Simulation summary

Calculations on W$_7$Cr (R-3m, No. 166) with r²SCAN yield a mean Bader basin volume (W) of 16.0 Å³ and a mean Bader basin volume (Cr) of 11.3 Å³. Calculations on La$_3$PdAl$_3$Ge$_2$ (P-62m, No. 189) with r²SCAN yield a mean Bader charge (La) of 1.36 e, a mean Bader charge (Pd) of -2.11 e, a mean Bader charge (Al) of 0.44 e and a mean Bader charge (Ge) of -1.65 e. Calculations on Sc$_2$InSn (P4/mmm, No. 123) with r²SCAN yield a reflectance (450 nm) of 52 %, a reflectance (550 nm) of 49 %, a reflectance (633 nm) of 47 % and a reflectance (650 nm) of 48 %. Calculations on Ag$_3$AsSe$_4$ (I-42m, No. 121) with HSE yield a calculated least direct gap of 0.62 eV, a calculated band gap with spin-orbit coupling of 0.53 eV and a calculated least direct gap with spin-orbit coupling of 0.53 eV. With r²SCAN, we obtain for Zr3Ti3CoAs2 (P-62m) an interband ε2 (3 eV) of 20 and an interband ε2 (5 eV) of 9.4. Calculations on Ru2Pt (I4/mmm) with r²SCAN yield a states at the Fermi level of 0.81 per eV per atom. With r²SCAN, we obtain for YWFe6Co5 (Imm2) a states at Fermi level with spin-orbit coupling of 0.65 per eV per atom and a cohesive energy with spin-orbit coupling of 4.78 eV/atom. Calculations on ordered ZnI$_{0.5}$Cl$_{1.5}$ (Pmm2, No. 25) with r2SCAN+rVV10 yield a mean Bader basin volume (Zn) of 13.3 Å³, a mean Bader basin volume (I) of 41.7 Å³ and a mean Bader basin volume (Cl) of 30.1 Å³. Calculations on orthorhombic strontium cerate with r2SCAN + spin-orbit coupling yield a valence spin splitting of 0.00 meV, a valence spin splitting coefficient α of 0.00 eV Å, a conduction spin splitting of 0.00 meV and a conduction spin splitting coefficient α of 0.00 eV Å. With r²SCAN, we obtain for BaPt$_2$Sn (Pnma, No. 62) a calculated band gap of 0.0 eV. Calculations on CaFeB4 (Cmmm) with r²SCAN yield a bulk modulus of 181 GPa. Calculations on Mg$_2$Zn$_7$ (R-3m, No. 166) with r²SCAN yield a permittivity at 633 nm (ε1) of -18 and a permittivity at 633 nm (ε2) of 28. With r²SCAN, we obtain for Sr$_3$Ge$_2$B$_6$O$_{16}$ (P-1, No. 2) a hole mass (at 38° from the normal to the bc plane) of 4.8 m_e, a hole mass (at 37° from c) of 14 m_e and a hole mass (at 6° from the normal to the ac plane) of 30 m_e. Calculations on LaYO$_2$Se (P2$_1$/m, No. 11) with r²SCAN yield a bulk modulus of 83 GPa. With r2SCAN+U+rVV10 shifted to the HSE06 gap, we obtain for Cs$_2$AgCrI$_6$ (Fm-3m, No. 225) a refractive index at long wavelengths of 2.50, an electronic permittivity of 6.23, a refractive index at 589 nm of 1.89, an onset of direct absorption at 1 per μm of 1.62 eV, a calculated onset above band gap of 0.46 eV and an onset of direct absorption at 10 per μm of 1.69 eV. With r²SCAN, we obtain for manganese distannide (I4/mcm, No. 140) a permittivity at 633 nm (ε1) of -14 and a permittivity at 633 nm (ε2) of 31.